amorphous InGaZnO_x (In/Ga/Zn molar ratio 2/1/3), O atom (of a hydroxyl; neighbours Zn at 1.98 Å (which has 4 O), Zn at 2.00 Å (4 O), Zn at 2.09 Å (4 O); H at 1.022 Å; 1.02 Å from the defect) at interstitial H (charge +1; as a hydroxyl; nearest metals Zn at 2.3 Å, Zn at 2.3 Å, Zn at 2.7 Å, Zn at 2.7 Å and Ga at 2.8 Å); r2SCAN with a full core hole (remark: such values missed their lab check; a learned potential made the glass); O K-edge XANES onset shift (same atom, with defect minus without): 1.94 eV; shift of the intensity-weighted mean energy of the O K-edge absorption vs. the same atom with the defect absent: 1.11 eV
amorphous In-Ga oxide (In:Ga = 1:5), O atom (of a hydroxyl; neighbours Ga at 1.84 Å (which has 4 O), Ga at 1.89 Å (5 O); H at 1.027 Å; 1.03 Å from the defect) at interstitial H (charge +1; as a hydroxyl; nearest metals Ga at 2.3 Å, Ga at 2.5 Å, In at 2.8 Å, Ga at 2.8 Å and In at 3.3 Å); LAK with a full core hole on r2SCAN geometries (remark: such values missed their lab check; a learned potential made the glass; includes a lasting rearrangement of the glass); O K-edge XANES onset shift (same atom, with defect minus without): 0.74 eV; shift of the intensity-weighted mean energy of the O K-edge absorption vs. the same atom with the defect absent: 1.38 eV
amorphous In-Ga-Zn oxide (In:Ga:Zn = 1:4:1), O atom (of a hydroxyl; neighbours Ga at 1.91 Å (which has 4 O), Ga at 1.93 Å (5 O); H at 0.983 Å; 0.98 Å from the defect) at interstitial H (charge +1; as a hydroxyl; nearest metals Ga at 2.4 Å, Ga at 2.4 Å, Ga at 2.8 Å, Zn at 2.9 Å and Ga at 3.0 Å); LAK with a full core hole on r2SCAN geometries (remark: such values missed their lab check; a learned potential made the glass); O K-edge XANES onset shift (same atom, with defect minus without): 1.51 eV; shift of the intensity-weighted mean energy of the O K-edge absorption vs. the same atom with the defect absent: 0.84 eV
amorphous InGaZnO_x (In/Ga/Zn molar ratio 2/1/2), O atom (of a hydroxyl; neighbours In at 2.10 Å (which has 5 O), In at 2.20 Å (6 O); H at 1.008 Å; 1.01 Å from the defect) at interstitial H (charge +1; as a hydroxyl; nearest metals Zn at 2.5 Å, In at 2.6 Å, In at 2.7 Å, Zn at 2.9 Å and In at 3.1 Å); r2SCAN with half a core hole (remark: such values missed their lab check; a learned potential made the glass); O K-edge XANES onset shift (same atom, with defect minus without): 1.49 eV; shift of the intensity-weighted mean energy of the O K-edge absorption vs. the same atom with the defect absent: 1.58 eV
amorphous Ga-Zn oxide (Ga:Zn = 2:1), O atom (of a hydroxyl; neighbours Ga at 1.88 Å (which has 4 O), Ga at 1.93 Å (5 O); H at 0.973 Å; 0.97 Å from the defect) at interstitial H (charge +1; as a hydroxyl; nearest metals Ga at 2.5 Å, Ga at 2.6 Å, Ga at 2.7 Å, Zn at 2.9 Å and Ga at 2.9 Å); r2SCAN with half a core hole (remark: such values missed their lab check; a learned potential made the glass; includes a lasting rearrangement of the glass); O K-edge XANES onset shift (same atom, with defect minus without): 1.46 eV; shift of the intensity-weighted mean energy of the O K-edge absorption vs. the same atom with the defect absent: 1.04 eV
amorphous Ga-Zn-O with Ga:Zn = 1:2, O atom (neighbours Ga at 1.96 Å (which has 4 O), Zn at 2.02 Å (4 O), Ga at 2.07 Å (4 O), Zn at 2.10 Å (4 O); 2.48 Å from the defect) at an O vacancy (charge +2; the missing O was bonded to 1 Ga and 3 Zn; nearest metals Ga at 2.1 Å, Zn at 2.3 Å, Zn at 2.4 Å, Zn at 2.5 Å and Zn at 3.2 Å); r2SCAN with a full core hole (remark: such values missed their lab check; a learned potential made the glass); O K-edge XANES onset shift (same atom, with defect minus without): 0.04 eV; shift of the intensity-weighted mean energy of the O K-edge absorption vs. the same atom with the defect absent: -0.23 eV
amorphous InGaZnO_x (In/Ga/Zn molar ratio 5/1/3), O atom (neighbours Ga at 1.81 Å (which has 4 O), In at 2.10 Å (6 O), In at 2.27 Å (5 O); 3.37 Å from the defect) at an O vacancy (charge 0; the missing O was bonded to 4 In; nearest metals In at 1.8 Å, In at 1.9 Å, In at 1.9 Å, In at 3.6 Å and In at 3.7 Å); r2SCAN with half a core hole (remark: such values missed their lab check; a learned potential made the glass); O K-edge XANES onset shift (same atom, with defect minus without): 0.13 eV; shift of the intensity-weighted mean energy of the O K-edge absorption vs. the same atom with the defect absent: 0.27 eV
amorphous InGaZnO_x (In/Ga/Zn molar ratio 1/3/2), O atom (neighbours Ga at 1.85 Å (which has 4 O), Zn at 1.99 Å (4 O), In at 2.10 Å (5 O); 2.66 Å from the defect) at an O vacancy (charge 0; the missing O was bonded to 1 In, 1 Ga and 2 Zn; nearest metals Ga at 1.5 Å, Zn at 1.5 Å, Zn at 2.3 Å, In at 2.7 Å and Ga at 3.4 Å); r2SCAN with a full core hole (remark: such values missed their lab check; a learned potential made the glass); O K-edge XANES onset shift (same atom, with defect minus without): 0.16 eV; shift of the intensity-weighted mean energy of the O K-edge absorption vs. the same atom with the defect absent: -0.09 eV
amorphous In-Ga-Zn oxide (In:Ga:Zn = 3:2:1), O atom (neighbours Ga at 1.92 Å (which has 4 O), Ga at 1.96 Å (4 O), Ga at 1.97 Å (4 O), In at 2.45 Å (6 O); 2.22 Å from the defect) at an O vacancy (charge +2; the missing O was bonded to 1 In and 2 Ga; nearest metals Ga at 1.9 Å, Ga at 2.1 Å, In at 2.1 Å, In at 3.3 Å and Ga at 3.5 Å); r2SCAN with a full core hole (remark: such values missed their lab check; a learned potential made the glass; includes a lasting rearrangement of the glass); O K-edge XANES onset shift (same atom, with defect minus without): 0.46 eV; shift of the intensity-weighted mean energy of the O K-edge absorption vs. the same atom with the defect absent: -0.02 eV
amorphous Ga-Zn-O with Ga:Zn = 1:5, O atom (neighbours Zn at 1.90 Å (which has 3 O), Zn at 1.92 Å (3 O), Zn at 1.97 Å (4 O), Zn at 2.08 Å (4 O); 2.61 Å from the defect) at an O vacancy (charge +2; the missing O was bonded to 1 Ga and 3 Zn; nearest metals Zn at 2.3 Å, Zn at 2.4 Å, Ga at 2.7 Å, Zn at 2.7 Å and Zn at 3.2 Å); LAK with a full core hole on r2SCAN geometries (remark: such values missed their lab check; a learned potential made the glass); O K-edge XANES onset shift (same atom, with defect minus without): 0.16 eV; shift of the intensity-weighted mean energy of the O K-edge absorption vs. the same atom with the defect absent: -0.23 eV
amorphous In-Ga-O with In:Ga = 2:1, O atom (of a hydroxyl; neighbours Ga at 1.99 Å (which has 5 O), Ga at 2.01 Å (6 O), In at 2.31 Å (6 O); H at 1.022 Å; 1.02 Å from the defect) at interstitial H (charge +1; as a hydroxyl; nearest metals Ga at 2.4 Å, Ga at 2.4 Å, Ga at 2.4 Å, In at 2.8 Å and In at 2.9 Å); r2SCAN with half a core hole (remark: such values missed their lab check; a learned potential made the glass); O K-edge XANES onset shift (same atom, with defect minus without): 1.47 eV; shift of the intensity-weighted mean energy of the O K-edge absorption vs. the same atom with the defect absent: 1.34 eV
amorphous In-Ga-O with In:Ga = 1:2, O atom (neighbours Ga at 1.81 Å (which has 4 O), In at 2.08 Å (5 O), In at 2.26 Å (5 O); 2.54 Å from the defect) at an O vacancy (charge 0; the missing O was bonded to 2 In and 1 Ga; nearest metals Ga at 1.5 Å, In at 1.8 Å, In at 2.3 Å, Ga at 3.4 Å and Ga at 3.4 Å); r2SCAN with half a core hole (remark: such values missed their lab check; a learned potential made the glass); O K-edge XANES onset shift (same atom, with defect minus without): -0.55 eV; shift of the intensity-weighted mean energy of the O K-edge absorption vs. the same atom with the defect absent: -0.35 eV